First-principles data

When MgTe in P42/mnm (+1% uniaxial strain along [100]) is calculated with PBEsol, the strong optical absorption onset E<sub>onset</sub> at 10 μm⁻¹ is 3.309 eV, the R(589 nm) is 21.02 %, the RI at 589 nm is 2.694, the Im(ñ) at 589 nm is 0.000, the RI at 193 nm is 1.421 and the Im(ñ) at 193 nm is 2.334.

When In<sub>2</sub>CS in I-42d, #122 (+1.5% [110] uniaxial strain) is calculated with r2SCAN, the strong optical absorption onset E<sub>onset</sub> at 10 μm⁻¹ is 2.522 eV, the R(589 nm) is 26.11 %, the RI at 589 nm is 3.055, the Im(ñ) at 589 nm is 0.305, the RI at 193 nm is 1.880 and the Im(ñ) at 193 nm is 2.006.

When anatase TiO<sub>2</sub> in I4<sub>1</sub>/amd, #141 (-0.5% [100] uniaxial strain) is calculated with MS0, the strong optical absorption onset E<sub>onset</sub> at 10 μm⁻¹ is 3.505 eV, the R(589 nm) is 19.47 %, the RI at 589 nm is 2.579, the Im(ñ) at 589 nm is 0.000, the RI at 193 nm is 1.935 and the Im(ñ) at 193 nm is 1.065. As measured, unstrained TiO2 (anatase, I41/amd) has a refractive index of 2.55 (powder).

When CuPN2 in I-42d (-0.8% uniaxial strain along [001]) is calculated with HSE06, the strong optical absorption onset E<sub>onset</sub> at 10 μm⁻¹ is 4.833 eV, the R(589 nm) is 14.68 %, the RI at 589 nm is 2.242, the Im(ñ) at 589 nm is 0.000, the RI at 193 nm is 2.581 and the Im(ñ) at 193 nm is 0.759.